Calculated properties

With HSE06, we obtain for Sn on Hf's site next to Ta on Hf's site in monoclinic HfO2 (P21/c) (in its lowest form at each charge) (remark: its two charges lie on unlike sites or axes; not checked against measurements) a transition level above the valence band top at a hydrostatic volume change of -1.5% (+1/-1) of 4.424 eV, a transition level above the valence band top at a hydrostatic volume change of +1.5% (+1/-1) of 4.163 eV, a transition level above the valence band top at -2% biaxial strain in the (001) plane (+1/-1) of 4.523 eV, a transition level above the valence band top at +2% biaxial strain in the (001) plane (+1/-1) of 4.014 eV, a transition level above the valence band top at -1% strain under uniaxial stress along [100] (+1/-1) of 4.357 eV and a transition level above the valence band top at +1% strain under uniaxial stress along [100] (+1/-1) of 4.211 eV.

With HSE06, we obtain for Y on Al's site next to a vacancy of N in wurtzite AlN (P63mc) (in its lowest form at each charge) (remark: not checked against measurements) a transition level above the valence band top at a hydrostatic volume change of -1.5% (+1/0) of 3.769 eV, a transition level above the valence band top at a hydrostatic volume change of +1.5% (+1/0) of 3.747 eV, a transition level above the valence band top at -2% biaxial strain in the (001) plane (+1/0) of 3.824 eV, a transition level above the valence band top at +2% biaxial strain in the (001) plane (+1/0) of 3.680 eV, a transition level above the valence band top at -1% strain under uniaxial stress along [100] in the most favourable orientation (+1/0) of 3.760 eV and a transition level above the valence band top at +1% strain under uniaxial stress along [100] in the most favourable orientation (+1/0) of 3.734 eV.

With HSE06, we obtain for Cl on the O site next to Ca on the Ga site (Cl$_{O}$–Ca$_{Ga}$) in beta-gallia (C2/m, #12) (lowest formation energy configuration for each q) (remark: the supercell may bias an open shell's anisotropy; its two charges lie on unlike sites or axes; not checked against measurements) a transition level above the valence band top at a hydrostatic volume change of -1.5% (+2/+1) of 0.380 eV, a transition level above the valence band top at a hydrostatic volume change of +1.5% (+2/+1) of 0.270 eV, a transition level above the valence band top at -2% biaxial strain in the (001) plane (+2/+1) of 0.293 eV, a transition level above the valence band top at +2% biaxial strain in the (001) plane (+2/+1) of 0.334 eV, a transition level above the valence band top at -1% strain under uniaxial stress along [100] (+2/+1) of 0.316 eV and a transition level above the valence band top at +1% strain under uniaxial stress along [100] (+2/+1) of 0.326 eV.

Calculations on Sc on the Zr site next to N on the O site (Sc$_{Zr}$–N$_{O}$) in monoclinic zirconium oxide (lowest formation energy configuration for each q) with HSE06 (remark: the spin is unsure; the supercell may bias an open shell's anisotropy; not checked against measurements) yield a transition level above the valence band top at a hydrostatic volume change of -1.5% (+2/+1) of 1.851 eV, a transition level above the valence band top at a hydrostatic volume change of +1.5% (+2/+1) of 1.855 eV, a transition level above the valence band top at -2% biaxial strain in the (001) plane (+2/+1) of 1.915 eV, a transition level above the valence band top at +2% biaxial strain in the (001) plane (+2/+1) of 1.854 eV, a transition level above the valence band top at -1% strain under uniaxial stress along [100] (+2/+1) of 1.847 eV and a transition level above the valence band top at +1% strain under uniaxial stress along [100] (+2/+1) of 1.836 eV.

Calculations on Si on the Al site next to La on the Al site (Si$_{Al}$–La$_{Al}$) in alpha-aluminium oxide (lowest formation energy configuration for each q) with HSE06 (remark: its two charges lie on unlike sites or axes; not checked against measurements) yield a transition level above the valence band top at a hydrostatic volume change of -1.5% (+1/-1) of 7.102 eV, a transition level above the valence band top at a hydrostatic volume change of +1.5% (+1/-1) of 6.774 eV, a transition level above the valence band top at -2% biaxial strain in the (001) plane (+1/-1) of 7.195 eV, a transition level above the valence band top at +2% biaxial strain in the (001) plane (+1/-1) of 6.426 eV, a transition level above the valence band top at -1% strain under uniaxial stress along [100] in the most favourable orientation (+1/-1) of 6.967 eV and a transition level above the valence band top at +1% strain under uniaxial stress along [100] in the most favourable orientation (+1/-1) of 6.835 eV.

Calculations on a Mg-site vacancy next to Sc on the Mg site (V$_{Mg}$–Sc$_{Mg}$) in periclase (magnesium monoxide) (lowest formation energy configuration for each q) with HSE06 (remark: the supercell may bias an open shell's anisotropy; not checked against measurements) yield a transition level above the valence band top at a hydrostatic volume change of -1.5% (+1/0) of 0.384 eV, a transition level above the valence band top at a hydrostatic volume change of +1.5% (+1/0) of 0.397 eV, a transition level above the valence band top at -2% biaxial strain in the (001) plane in the most favourable orientation (+1/0) of 0.307 eV, a transition level above the valence band top at +2% biaxial strain in the (001) plane in the most favourable orientation (+1/0) of 0.339 eV, a transition level above the valence band top at -1% strain under uniaxial stress along [110] in the most favourable orientation (+1/0) of 0.358 eV and a transition level above the valence band top at +1% strain under uniaxial stress along [110] in the most favourable orientation (+1/0) of 0.343 eV.

Calculations on Si on the Al site next to N on the O site (Si$_{Al}$–N$_{O}$) in rhombohedral lanthanum aluminum oxide (lowest formation energy configuration for each q) with HSE06 (remark: rough, as the host's stress is far from linear; the supercell may bias an open shell's anisotropy; not checked against measurements) yield a transition level above the valence band top at a hydrostatic volume change of -1.5% (+1/0) of 1.702 eV, a transition level above the valence band top at a hydrostatic volume change of +1.5% (+1/0) of 1.725 eV, a transition level above the valence band top at +2% biaxial strain in the (001) plane (+1/0) of 1.677 eV, a transition level above the valence band top at -1% strain under uniaxial stress along [100] in the most favourable orientation (+1/0) of 1.633 eV and a transition level above the valence band top at +1% strain under uniaxial stress along [100] in the most favourable orientation (+1/0) of 1.701 eV.

With HSE06, we obtain for N on the C site next to a C antisite on the Si site (N$_{C}$–C$_{Si}$) in 3C-carborundum (F$\bar{4}$3m, #216) (lowest formation energy configuration for each q) (remark: not checked against measurements) a transition level above the valence band top at a hydrostatic volume change of -1.5% (+1/0) of 1.777 eV, a transition level above the valence band top at a hydrostatic volume change of +1.5% (+1/0) of 1.729 eV, a transition level above the valence band top at -2% biaxial strain in the (001) plane in the most favourable orientation (+1/0) of 1.709 eV, a transition level above the valence band top at +2% biaxial strain in the (001) plane in the most favourable orientation (+1/0) of 1.561 eV, a transition level above the valence band top at -1% strain under uniaxial stress along [110] in the most favourable orientation (+1/0) of 1.681 eV and a transition level above the valence band top at +1% strain under uniaxial stress along [110] in the most favourable orientation (+1/0) of 1.689 eV.